SnNb₃O₆ (P6₃/mcm)
functional: r2SCAN
remark: metallic, and in good metals electrons carry most of the heat
Pugh's ductility index (B/G): 2.13
P-wave velocity V_P: 5.89 km/s
transverse sound velocity: 3.17 km/s
Debye-averaged speed of sound: 3.53 km/s
T_Debye: 435 K
theoretical minimum κ_L: 1.2 W/m·K